Simulation summary

[PET-OMAD-S (machine-learned potential)] HfZrCS [P-6m2]: shear modulus (Hill average) = 111.7 GPa, Young's modulus (Hill average) = 273.5 GPa, elastic constant C11 = 283.6 GPa, elastic constant C12 = 93.25 GPa, elastic constant C13 = 105.4 GPa, elastic constant C33 = 315.6 GPa
[PET-MAD-S 1.6 (machine-learned potential)] Pt2Ge2TeSe [P21, No. 4], (2+2) SL: shear modulus (Hill average) = 66.55 GPa, Young's modulus (Hill average) = 168.6 GPa, highest zone-centre vibration of the computed cell = 234.2 cm⁻¹, Poisson's ratio (Hill average) = 0.267, longitudinal speed of sound in a polycrystal = 4.488 km/s, transverse speed of sound in a polycrystal = 2.530 km/s
[GFN1-xTB (tight binding)] wurtzite GaP [P63mc]: shear modulus (Hill average) = 39.14 GPa, Young's modulus (Hill average) = 98.77 GPa, elastic constant C11 = 125.9 GPa, elastic constant C12 = 46.27 GPa, elastic constant C13 = 32.76 GPa, elastic constant C33 = 146.6 GPa; vs lab value: GaP (F-43m): shear modulus = 56 GPa (polycrystal, 298 K), Young's modulus = 140 GPa
[PET-MAD-S 1.6+D3(BJ) (machine-learned potential)] Mg2Sn2SbPAs2 [P1], 1 + 1 superlattice: shear modulus (Hill average) = 21.81 GPa, Young's modulus (Hill average) = 57.17 GPa, highest zone-centre vibration of the computed cell = 335.7 cm⁻¹, Poisson's ratio (Hill average) = 0.311, longitudinal speed of sound in a polycrystal = 4.278 km/s, transverse speed of sound in a polycrystal = 2.242 km/s
[SevenNet-0 (machine-learned potential)] LaYFe2C4 [P1], 1 + 1 superlattice: shear modulus (Hill average) = 54.69 GPa, Young's modulus (Hill average) = 146.4 GPa, highest zone-centre vibration of the computed cell = 1210 cm⁻¹, Poisson's ratio (Hill average) = 0.338, longitudinal speed of sound in a polycrystal = 6.033 km/s, transverse speed of sound in a polycrystal = 2.984 km/s
[PET-OMat-S (machine-learned potential)] HfZrCu2Sn4 [P4mm, No. 99]: shear modulus (Hill average) = 39.53 GPa, Young's modulus (Hill average) = 103.8 GPa, elastic constant C11 = 149.1 GPa, elastic constant C12 = 70.33 GPa, elastic constant C13 = 68.45 GPa, elastic constant C33 = 123.5 GPa
[SOGGA11] HoOH [F-43m] (remark: doubtful: the cell isn't fully relaxed): shear modulus (Hill average) = 70.85 GPa, Young's modulus (Hill average) = 159.5 GPa, elastic constant C11 = 182.7 GPa, elastic constant C12 = 15.12 GPa, elastic constant C44 = 63.33 GPa, largest spin moment on one atom = 3.798 μB
[SevenNet-l3i5 (machine-learned potential)] Nb6InSn [P-4m2, No. 115], (2+2) SL: shear modulus (Hill average) = 40.89 GPa, Young's modulus (Hill average) = 112.9 GPa, Poisson's ratio (Hill average) = 0.381, longitudinal speed of sound in a polycrystal = 4.955 km/s, transverse speed of sound in a polycrystal = 2.176 km/s, elastic Debye temperature = 274.1 K